Calculated properties

According to DFT-r2SCAN, AlCuLa<sub>2</sub>S<sub>5</sub> (space group #36) (300 K) has a lattice thermal conductivity (a) of 2.8 W/(m K), a lattice thermal conductivity (b) of 1.1 W/(m K) and a lattice thermal conductivity (c) of 1.4 W/(m K). According to r2SCAN+U, B<sub>2</sub>FeMnO<sub>6</sub> (space group #2) (remark: without LO-TO splitting) has a top optical phonon of 1278 cm-1. According to DFT-r2SCAN, Dy3InN (space group Pm-3m) has a rms displacement along one axis at 298 K (Dy) of 0.076 Å, a rms displacement along one axis at 298 K (In) of 0.082 Å and a rms displacement along one axis at 298 K (N) of 0.072 Å. According to r2SCAN and HSE06, CuZn2WO6 (space group P1) has a highest polar longitudinal frequency of 867 cm-1. According to HSE06+SOC, Bi2AsS2 (space group C2/m) has a undoped Seebeck coefficient (best conducting, 300 K) of -91 μV/K, a undoped Seebeck coefficient (best conducting, 600 K) of -120 μV/K, a undoped Seebeck coefficient (best conducting, 900 K) of -138 μV/K, a undoped Seebeck coefficient (second, 300 K) of 156 μV/K, a undoped Seebeck coefficient (second, 600 K) of 129 μV/K and a undoped Seebeck coefficient (second, 900 K) of 122 μV/K. At the DFT-r2SCAN level, AlNO<sub>2</sub>Zn<sub>2</sub> (space group #36) shows a largest longitudinal e of 0.86 C/m², a largest longitudinal d of 5.2 pC/N, a largest shear d of 8.5 pC/N, a size of hydrostatic d of 1.2 pC/N, a largest longitudinal g of 52.8 mV m/N and a largest thickness coupling k2 of 2.8 %. At the DFT-r2SCAN level, silicon (space group #206) shows a mean on site force constant (Si) of 193 N/m. According to PBEsol+SOC, BaGe<sub>3</sub>Pt (space group #107) has an electron phonon coupling lambda of 0.35, a three lowest branches share of lambda of 23 %, a superconducting temperature of 0.00 K, a superconducting temperature anisotropic of 0.00 K, a Sommerfeld coefficient with phonon enhancement of 4.7 mJ/(K² mol of formula units) and a states of both spins at Fermi level of 0.30 per eV per atom. At the r2SCAN+rVV10 level, Ca<sub>2</sub>Cl<sub>9</sub>Cs<sub>3</sub>Mg (space group #164) shows a vibrational free energy (50 K) of 24 meV/atom, a vibrational free energy (100 K) of 18 meV/atom, a vibrational free energy (200 K) of -8 meV/atom, a vibrational free energy (298 K) of -45 meV/atom, a vibrational free energy (600 K) of -203 meV/atom and a vibrational free energy (1000 K) of -471 meV/atom. According to DFT-r2SCAN, Lu<sub>2</sub>O<sub>5</sub>Ti (space group #62) has a static permittivity of 29. At the DFT-r2SCAN level, P 2p core electrons in O<sub>7</sub>P<sub>2</sub>V (space group #4) (reference: CoP, in space group 62) shows a binding energy from the valence band top of 132.36 eV, a binding energy shift of 2.86 eV, an initial state part of the shift of 0.54 eV and a screening part of the shift of 2.32 eV. According to HSE06+SOC, electron transport in potassium tetraamidozincate (space group #2) has a highest power factor over relaxation time (300 K) of 2.8 ×10¹⁰ W/(m K² s), a highest power factor over relaxation time (600 K) of 7.7 ×10¹⁰ W/(m K² s) and a highest power factor over relaxation time (900 K) of 14 ×10¹⁰ W/(m K² s). According to r2SCAN+SOC, p-type transport in AsMgSbSr<sub>2</sub> (space group #36) has a Seebeck coefficient at 900 K (doping 1e+18 per cm³) of 629 μV/K, a Seebeck coefficient at 900 K (doping 1e+19 per cm³) of 441 μV/K, a Seebeck coefficient at 900 K (doping 1e+20 per cm³) of 251 μV/K and a Seebeck coefficient at 900 K (doping 1e+21 per cm³) of 97 μV/K. At the r2SCAN+rVV10 level, WMoSe4 (space group Cmm2) shows an energy of formation of -0.7 eV/atom. According to DFT-r2SCAN, Rh<sub>2</sub>Si<sub>2</sub>Th (space group #139) has a mean on site force constant (Th) of 138 N/m, a mean on site force constant (Rh) of 188 N/m and a mean on site force constant (Si) of 166 N/m. At the r2SCAN+rVV10 level, C<sub>3</sub>H<sub>4</sub>KN<sub>7</sub>O (space group #4) shows a highest phonon frequency of 3509 cm-1, a highest longitudinal phonon frequency at gamma of 3509 cm-1, a mean phonon frequency of 940 cm-1, a Debye temperature of the mean phonon frequency of 1803 K, a widest phonon gap of 1146 cm-1 and a zero point energy of 174.7 meV/atom. According to HSE06+SOC, p-type transport in LaO<sub>6</sub>RhTe (space group #163) (remark: The holes are so heavy that they may hop rather than move in bands, which the calculation assumes) has a Seebeck coefficient at 300 K (doping 1e+18 per cm³) of 819 μV/K, a Seebeck coefficient at 300 K (doping 1e+19 per cm³) of 621 μV/K, a Seebeck coefficient at 300 K (doping 1e+20 per cm³) of 423 μV/K and a Seebeck coefficient at 300 K (doping 1e+21 per cm³) of 224 μV/K. According to DFT-r2SCAN, L12 TiIr3 (space group Pm-3m) (at 600 K) has a frequency below which heat is carried (50%) of 84 cm-1 and a frequency below which heat is carried (90%) of 152 cm-1. At the r2SCAN+rVV10 and PBEsol+U level, Zn2MnTe3 (space group Cc) shows an elastic constant (C11) of 79.3 GPa, an elastic constant (C12) of 36.9 GPa, an elastic constant (C13) of 30.9 GPa, an elastic constant (C22) of 79.3 GPa, an elastic constant (C23) of 30.9 GPa and an elastic constant (C33) of 82.2 GPa. At the DFT-r2SCAN level, Zr3N2 (space group Immm) shows a highest phonon frequency of 544 cm-1, a mean phonon frequency of 304 cm-1, a Debye temperature of the mean phonon frequency of 583 K, a widest phonon gap of 178 cm-1, a zero point energy of 56.6 meV/atom and an isochoric specific heat at 298 K of 0.338 J/(g K). At the DFT-HSE06 level, p-type transport in half-Heusler AuDyPb shows a Seebeck coefficient at 900 K (doping 1e+18 per cm³) of -19 μV/K, a Seebeck coefficient at 900 K (doping 1e+19 per cm³) of -7 μV/K, a Seebeck coefficient at 900 K (doping 1e+20 per cm³) of 94 μV/K and a Seebeck coefficient at 900 K (doping 1e+21 per cm³) of 71 μV/K. According to HSE06+SOC, electron transport in SrTe<sub>2</sub> (space group #140) has a Seebeck coefficient at 600 K (doping 1e+18 per cm³) of -707 μV/K, a Seebeck coefficient at 600 K (doping 1e+19 per cm³) of -511 μV/K, a Seebeck coefficient at 600 K (doping 1e+20 per cm³) of -317 μV/K and a Seebeck coefficient at 600 K (doping 1e+21 per cm³) of -148 μV/K. At the r2SCAN+U level, Fr<sub>2</sub>O<sub>5</sub>Ti<sub>2</sub> (space group #12) (600 K) shows a lattice thermal conductivity of 1.5 W/(m K), an isotopically pure lattice thermal conductivity of 1.5 W/(m K), a lattice thermal conductivity in 100 nm grains of 1.4 W/(m K), a lattice thermal diffusivity of 0.72 mm²/s, an isochoric heat capacity of 2.07 MJ/(m³ K) and a heat capacity weighted anharmonic linewidth percent of frequency of 6.2. According to DFT-r2SCAN, Zr3O (space group R32) has a compliances at 0 K (S11 + S12) of 3.91 1/TPa, a compliances at 0 K (S13) of -1.47 1/TPa and a compliances at 0 K (S33) of 5.33 1/TPa. According to DFT-r2SCAN, Ga2Se2S (space group Cc) (remark: signs depend on the cell's orientation) has a Pockels coefficient (r23) of -0.81 pm/V, a Pockels coefficient (r62) of 0.23 pm/V, a Pockels coefficient (r21) of -0.16 pm/V and a Pockels coefficient (r31) of -0.03 pm/V. According to DFT-r2SCAN, CuGeNO (space group #26) has a rms displacement along one axis at 0 K (Cu) of 0.046 Å, a rms displacement along one axis at 0 K (Ge) of 0.035 Å, a rms displacement along one axis at 0 K (O) of 0.060 Å and a rms displacement along one axis at 0 K (N) of 0.050 Å. According to HSE06+SOC, p-type transport in La<sub>2</sub>O<sub>7</sub>SrW (space group #14) (remark: The holes are so heavy that they may hop rather than move in bands, which the calculation assumes) has a Seebeck coefficient at 600 K (doping 1e+18 per cm³) of 786 μV/K, a Seebeck coefficient at 600 K (doping 1e+19 per cm³) of 588 μV/K, a Seebeck coefficient at 600 K (doping 1e+20 per cm³) of 389 μV/K and a Seebeck coefficient at 600 K (doping 1e+21 per cm³) of 193 μV/K. According to r2SCAN+U, F<sub>7</sub>K<sub>2</sub>Mn<sub>2</sub>Rb (space group #139) has a net moment of 0.0 μB/atom. According to DFT-r2SCAN, N<sub>3</sub>RuSr (space group #10) (600 K) has a frequency below which heat is carried in 100 nm grains (50%) of 63 cm-1 and a frequency below which heat is carried in 100 nm grains (90%) of 228 cm-1. At the DFT-r2SCAN level, ScSe<sub>2</sub> (space group #12) (300 K) shows a lattice thermal conductivity of 4.8 W/(m K), an isotopically pure lattice thermal conductivity of 4.9 W/(m K), a lattice thermal conductivity in 100 nm grains of 3.2 W/(m K), a lattice thermal diffusivity of 2.9 mm²/s, an isochoric heat capacity of 1.69 MJ/(m³ K) and a heat capacity weighted anharmonic linewidth percent of frequency of 1.9. According to DFT-r2SCAN, RbDyO2 (space group R-3m) has a rms displacement along one axis at 298 K (Rb) of 0.105 Å, a rms displacement along one axis at 298 K (Dy) of 0.067 Å and a rms displacement along one axis at 298 K (O) of 0.080 Å. At the r2SCAN+rVV10 level, orthorhombic zinc chloride shows a mean on site force constant (Zn) of 127 N/m and a mean on site force constant (Cl) of 92 N/m.